{"formula": "TiAu9", "sg": "C2/m", "xc": "r2SCAN meta-GGA", "N(E) within ~0.2 eV of E_F [states/eV per atom]": 0.417}
{"formula": "TiNb5", "sg": "Cmmm, no. 65", "case": "(100) surface, 6.9 Å film", "xc": "HSE06 hybrid DFT", "N(E) within ~0.2 eV of E_F [states/eV per atom]": 1.015}
{"formula": "WNi3", "sg": "P63/mmc, no. 194", "xc": "HSE06 hybrid DFT", "N(E) within ~0.2 eV of E_F [states/eV per atom]": 0.563}
{"formula": "VB2", "case": "(10-11) film, about 8 Å thick, with Ta for the outermost V", "xc": "DFT (PBEsol)", "N(E) within ~0.2 eV of E_F [states/eV per atom]": 0.296}
{"formula": "MnPdS2", "sg": "R-3m, no. 166", "xc": "HSE06 hybrid DFT", "N(E) within ~0.2 eV of E_F [states/eV per atom]": 0.278, "spin polarization P close to the Fermi level [%]": 4.30, "largest local magnetic moment (spin contribution) [μB]": 3.108}
{"formula": "MoNi2", "case": "slab model of the (001) surface, about 11 Å thick, with Pt for the outermost Ni", "xc": "DFT (PBEsol)", "N(E) within ~0.2 eV of E_F [states/eV per atom]": 0.863}
{"formula": "Sc3Ru2IrAl3", "sg": "P-62m, no. 189", "case": "(10-10) surface, 5.9 Å film", "xc": "HSE06 hybrid DFT", "N(E) within ~0.2 eV of E_F [states/eV per atom]": 0.437}
{"formula": "Ni2AgCu5", "sg": "Pmm2, no. 25", "case": "(110) surface, 10.4 Å film", "xc": "DFT (PBEsol)", "N(E) within ~0.2 eV of E_F [states/eV per atom]": 0.583}
{"formula": "Hf2TaS3Se3", "sg": "R3, no. 146", "xc": "DFT-LDA", "N(E) within ~0.2 eV of E_F [states/eV per atom]": 0.402}
{"formula": "Mg3La4Y", "sg": "P4/mmm", "case": "(110) surface, 8.2 Å film", "xc": "DFT (PBEsol)", "N(E) within ~0.2 eV of E_F [states/eV per atom]": 1.399}
{"formula": "TaWMo2", "sg": "Immm, no. 71", "case": "(010) surface, 9.0 Å film", "xc": "LDA (VWN)", "N(E) within ~0.2 eV of E_F [states/eV per atom]": 0.729}
{"formula": "Ta2WN3", "sg": "P-6m2, no. 187", "xc": "HSE06 hybrid DFT", "N(E) within ~0.2 eV of E_F [states/eV per atom]": 0.310}
{"formula": "HfRhNiZn", "sg": "I-4m2", "xc": "TASK", "N(E) within ~0.2 eV of E_F [states/eV per atom]": 0.301, "⟨v_F⟩ [10⁵ m/s]": 6.565}
{"formula": "MnPd4Cu4", "sg": "I4/mmm, no. 139", "xc": "HSE06 hybrid DFT", "N(E) within ~0.2 eV of E_F [states/eV per atom]": 0.248, "spin polarization P close to the Fermi level [%]": -7.71, "largest local magnetic moment (spin contribution) [μB]": 4.268}
{"formula": "YPd2ZnGa2", "sg": "P-3m1, no. 164", "case": "(10-10) surface, 11.0 Å film", "xc": "optPBE-vdW", "N(E) within ~0.2 eV of E_F [states/eV per atom]": 0.550}
{"formula": "Zr6MoRh", "sg": "I4/mmm, no. 139", "case": "(100) surface, 9.3 Å film", "xc": "DFT (PBEsol)", "N(E) within ~0.2 eV of E_F [states/eV per atom]": 1.144}